First-principles data

crystal  system  method  remark  reaction barrier with respect to the adsorbed reactant [eV]  energy of the TS referenced to the separated reactants [eV]  reverse barrier height referenced to the adsorbed products [eV]  overall activation energy with desorption included, taken as the largest climb from any state to a later one [eV]
ZrO$_{2}$(-111) (monoclinic, fluorinated surface, 18.0 F/nm²)  ligand transfer F* + Ga(NMe2)3 → NMe2* + GaF(NMe2)2, which hands NMe2 to a top Zr atom (originally bonded to 5 F and 3 O), surface unit cell of 1.33 nm²  RPBE//r2SCAN+rVV10  r2SCAN+rVV10 missed its lab check on barriers; a higher saddle may lie on the way; a lower path may exist; the starting site has a lower form; the surface is metastable, as it has a lower form  -0.13  0.52  0.26  0.65